Simulation summary

Within r2SCAN+D3(BJ), Cl replacing O (ClO) (next to 2 Ag) in AgBa2O3 (Immm) (substituted fraction x = 1/15) (remark: doubtful: it includes the strain energy of another functional's geometry) is found to have a substitution energy E_sub of 1.28 eV. Within BEEF-vdW, Ga replacing Si (GaSi) (3-fold site) in Yb3Si5 (P31m) (substituted fraction x = 1/15) (remark: doubtful: it includes the strain energy of another functional's geometry) is found to have a substitution energy E_sub of -0.04 eV. Ge replacing Si (GeSi) in Ni2HfSi2 (I4/mmm) (substituted fraction x = 1/18) was studied in HSE06, where its substitution energy E_sub equals 0.68 eV. Within r2SCAN, Sr replacing Y (SrY) (14-fold site) in InPd4Y5 (P4/mmm) (substituted fraction x = 1/20) (remark: doubtful) is found to have a substitution energy E_sub of 0.62 eV. Co replacing Re (CoRe) in ReSTe (I-4m2) (substituted fraction x = 1/8) was studied in PET-OMat-S+D3(BJ) (machine-learned potential), where its substitution energy E_sub equals 1.28 eV. Within LDA, a B dopant on a Cu site in 2H delafossite AlCuO2 (1/8 substitution) (remark: doubtful: it includes the strain energy of another functional's geometry) is found to have a substitution energy E_sub of 2.30 eV. In replacing Hg (InHg) in HgCu2SiSe2Te2 (Fmm2) (substituted fraction x = 1/4) was studied in MS-PBEl (remark: doubtful: it includes the strain energy of another functional's geometry), where its substitution energy E_sub equals 0.15 eV. Within BLYP, Nb substituting for Mo in V2MoCr (Fm-3m) (1 in 8) (remark: doubtful: it includes the strain energy of another functional's geometry) is found to have a substitution energy E_sub of 0.56 eV.